{"compound": "orthorhombic platinum digermanide (1 0 0)", "space_group": "Pnnm", "system": "8.7 Å film", "method": "DFT-PBE", "density of states N(E) averaged over approximately EF ± 0.2 eV [states/eV per atom]": 0.612}
{"compound": "NiCu2", "system": "(111)-oriented slab, about 13 Å thick, with Pt for the outermost Cu", "method": "RPBE", "density of states N(E) averaged over approximately EF ± 0.2 eV [states/eV per atom]": 1.006, "spin polarization P close to the Fermi level [%]": -58.79, "largest local spin magnetic moment μ_spin [μB]": 0.729}
{"compound": "orthorhombic Hf4CN (0 1 0)", "space_group": "Cmmm", "system": "15.2 Å film", "method": "r2SCAN+rVV10", "density of states N(E) averaged over approximately EF ± 0.2 eV [states/eV per atom]": 0.561}
{"compound": "FeCoB2", "system": "(010)-oriented slab, about 8 Å thick (on the ordered crystal's own axes), with Mn for the outermost Fe", "method": "DFT-PBEsol", "density of states N(E) averaged over approximately EF ± 0.2 eV [states/eV per atom]": 0.693, "spin polarization P close to the Fermi level [%]": -18.62, "largest local spin magnetic moment μ_spin [μB]": 2.748}
{"compound": "hexagonal RuIr (11-20)", "space_group": "P-6m2", "system": "9.5 Å film", "method": "DFT-PBE", "remark": "doubtful", "density of states N(E) averaged over approximately EF ± 0.2 eV [states/eV per atom]": 1.340}
{"compound": "lacunar spinel Mo4GaS8 (0 0 1)", "space_group": "F-43m", "system": "14.7 Å film", "method": "DFT-r2SCAN", "density of states N(E) averaged over approximately EF ± 0.2 eV [states/eV per atom]": 0.245, "spin polarization P close to the Fermi level [%]": -43.35, "largest local spin magnetic moment μ_spin [μB]": 0.190}
{"compound": "trigonal Ru2PtNi (11-20)", "space_group": "P3m1", "system": "4.0 Å film", "method": "DFT-PBEsol", "density of states N(E) averaged over approximately EF ± 0.2 eV [states/eV per atom]": 1.756, "spin polarization P close to the Fermi level [%]": -12.66, "largest local spin magnetic moment μ_spin [μB]": 0.506}
{"compound": "tetragonal Fe2CoNi (1 1 0)", "space_group": "P4/mmm", "system": "4.1 Å film", "method": "DFT (LDA)", "density of states N(E) averaged over approximately EF ± 0.2 eV [states/eV per atom]": 0.939, "spin polarization P close to the Fermi level [%]": -62.41, "largest local spin magnetic moment μ_spin [μB]": 2.811}
{"compound": "tetragonal La2Ni2In (1 0 1)", "space_group": "P4/mbm", "system": "5.2 Å film", "method": "DFT-r2SCAN", "density of states N(E) averaged over approximately EF ± 0.2 eV [states/eV per atom]": 0.883}
{"compound": "monoclinic IrPtSi2 (0 1 0)", "space_group": "P2_1/m", "system": "7.1 Å film", "method": "DFT-r2SCAN", "density of states N(E) averaged over approximately EF ± 0.2 eV [states/eV per atom]": 0.413}
{"compound": "nickel selenide", "system": "(11-20)-oriented slab, about 10 Å thick", "method": "DFT-PBEsol", "density of states N(E) averaged over approximately EF ± 0.2 eV [states/eV per atom]": 0.538}
{"compound": "Zr", "system": "(0001) film, about 13 Å thick, with Ti for the outermost Zr", "method": "DFT-PBEsol", "density of states N(E) averaged over approximately EF ± 0.2 eV [states/eV per atom]": 1.362, "spin polarization P close to the Fermi level [%]": 5.45, "largest local spin magnetic moment μ_spin [μB]": 0.557}
{"compound": "rhombohedral ordered Hf0.5Zr0.5Se2 (11-20)", "space_group": "R-3m", "system": "7.4 Å film", "method": "DFT-r2SCAN", "density of states N(E) averaged over approximately EF ± 0.2 eV [states/eV per atom]": 0.249}
{"compound": "layered LiMoO2", "space_group": "R-3m", "system": "(11-20) surface, 6.9 Å film", "method": "revPBE", "remark": "doubtful", "density of states N(E) averaged over approximately EF ± 0.2 eV [states/eV per atom]": 0.154}
{"compound": "AgSe", "system": "(110) film, about 10 Å thick, with Te for the outermost Se", "method": "r2SCAN+SOC", "density of states N(E) averaged over approximately EF ± 0.2 eV [states/eV per atom]": 0.834}
{"compound": "monoclinic W2MoGe2Si4 (0 1 0)", "space_group": "C2/m", "system": "4.6 Å film", "method": "DFT-r2SCAN", "density of states N(E) averaged over approximately EF ± 0.2 eV [states/eV per atom]": 0.521}
{"compound": "trigonal Hf2TiCN2", "space_group": "P3m1", "method": "rev-vdW-DF2", "density of states N(E) averaged over approximately EF ± 0.2 eV [states/eV per atom]": 0.300}
{"compound": "TaNbAsP", "space_group": "Imm2", "method": "DFT (LDA)", "density of states N(E) averaged over approximately EF ± 0.2 eV [states/eV per atom]": 0.165}
{"compound": "hexagonal ThAg2 (10-11)", "space_group": "P6/mmm", "system": "10.3 Å film", "method": "DFT-PBEsol", "density of states N(E) averaged over approximately EF ± 0.2 eV [states/eV per atom]": 0.835}
{"compound": "trigonal PtSeTe (11-20)", "space_group": "P3m1", "system": "7.8 Å film", "method": "DFT-PBEsol", "density of states N(E) averaged over approximately EF ± 0.2 eV [states/eV per atom]": 0.702}
{"compound": "diniobium carbide", "system": "(10-10)-oriented slab, about 11 Å thick", "method": "DFT-PBE", "density of states N(E) averaged over approximately EF ± 0.2 eV [states/eV per atom]": 0.694}
{"compound": "titanium disilicide", "system": "(001)-oriented slab, about 8 Å thick, with V for the outermost Ti", "method": "DFT-PBE", "density of states N(E) averaged over approximately EF ± 0.2 eV [states/eV per atom]": 0.688}
{"compound": "tetragonal Ti3CN2 (0 0 1)", "space_group": "I4/mmm", "system": "6.4 Å film", "method": "DFT-r2SCAN", "density of states N(E) averaged over approximately EF ± 0.2 eV [states/eV per atom]": 0.313}
{"compound": "tetragonal WSi2", "space_group": "I4/mmm", "system": "(110) surface, 13.7 Å film", "method": "DFT-PBE", "density of states N(E) averaged over approximately EF ± 0.2 eV [states/eV per atom]": 0.461}
{"compound": "Au2AgSn", "space_group": "Cmcm", "system": "(001) surface, 12.3 Å film", "method": "DFT-r2SCAN", "remark": "doubtful", "density of states N(E) averaged over approximately EF ± 0.2 eV [states/eV per atom]": 0.296}
{"compound": "rock-salt scandium antimonide", "space_group": "Fm-3m", "method": "DFT-PBEsol", "density of states N(E) averaged over approximately EF ± 0.2 eV [states/eV per atom]": 0.186, "mean carrier speed at the Fermi energy [10⁵ m/s]": 6.572}
{"compound": "MnPdGe", "space_group": "P-62m", "system": "(10-10) surface, 16.3 Å film", "method": "DFT-PBEsol", "density of states N(E) averaged over approximately EF ± 0.2 eV [states/eV per atom]": 0.422, "spin polarization P close to the Fermi level [%]": -27.09, "largest local spin magnetic moment μ_spin [μB]": 3.541}
{"compound": "C14 SrMg2 (10-10)", "system": "16.7 Å film", "method": "DFT-PBE", "density of states N(E) averaged over approximately EF ± 0.2 eV [states/eV per atom]": 0.833}
{"compound": "cubic manganese (1 1 0)", "space_group": "Fm-3m", "system": "12.4 Å film", "method": "DFT-PBE", "remark": "doubtful", "density of states N(E) averaged over approximately EF ± 0.2 eV [states/eV per atom]": 1.512}
{"compound": "tetragonal PrSbTe (1 0 0)", "space_group": "P4/nmm", "system": "4.4 Å film", "method": "DFT-PBE", "density of states N(E) averaged over approximately EF ± 0.2 eV [states/eV per atom]": 1.765, "spin polarization P close to the Fermi level [%]": 90.13, "largest local spin magnetic moment μ_spin [μB]": 2.038}
{"compound": "monoclinic FePTe3", "space_group": "C2/m", "method": "rVV10", "remark": "doubtful", "density of states N(E) averaged over approximately EF ± 0.2 eV [states/eV per atom]": 0.584}
{"compound": "Ga2NAs", "space_group": "C2/m", "system": "(110) surface, 10.2 Å film", "method": "DFT-PBEsol", "density of states N(E) averaged over approximately EF ± 0.2 eV [states/eV per atom]": 0.384}